DFT results

gas-phase dissociative ionization e⁻ + CoCp → Co + Cp⁺ + 2 e⁻ by B2GP-PLYP-D3(BJ)//ωB97X-D3(BJ) (remark: not checked against measurements) -> thermodynamic threshold energy at 0 K 11.17 eV
gas-phase dissociative ionization e⁻ + 1-C4H8 → allyl + CH3⁺ + 2 e⁻, parent molecule: 1-butene, allyl: allyl radical by r²SCAN-D4//ωB97X-D3(BJ) -> thermodynamic threshold energy at 0 K 12.88 eV
the gas-phase dissociative ionization e⁻ + AcOtBu → OtBu + CH3CO⁺ + 2 e⁻, parent molecule: tert-butyl acetate by r²SCAN-D4//ωB97X-D3(BJ) -> thermodynamic threshold energy at 0 K 11.05 eV
process SiHFBr2(g) + e⁻ → SiHBr2(g) + F⁺(g) + 2e⁻ by B2GP-PLYP-D3(BJ)//ωB97X-D3(BJ) (remark: not checked against measurements) -> thermodynamic threshold energy at 0 K 23.80 eV